First-principles data

Task: estimate the PBEsol (partly with r2SCAN force constants) + T-matrix and Boltzmann transport result for V on Ga's site in ZnInGaO4 (R3m) (ordered model, charge +2, no free-carrier scattering, 1e20 defects/cm³) (remark: the same calculation in r2SCAN missed its lab check on dopants that give free carriers; the real, disordered material conducts heat much less well).
Answer: mean phonon-defect scattering rate τ⁻¹ at 0.5 THz from the mass perturbation V_M alone 0.00044 ns⁻¹, mean phonon-defect scattering rate τ⁻¹ at 1 THz from the mass perturbation V_M alone 0.0069 ns⁻¹, mean phonon-defect scattering rate τ⁻¹ at 1.5 THz from the mass perturbation V_M alone 0.036 ns⁻¹, mean phonon-defect scattering rate τ⁻¹ at 2 THz from the mass perturbation V_M alone 0.10 ns⁻¹, mean phonon-defect scattering rate τ⁻¹ at 3 THz from the mass perturbation V_M alone 0.25 ns⁻¹ and mean phonon-defect scattering rate τ⁻¹ at 4 THz from the mass perturbation V_M alone 1.4 ns⁻¹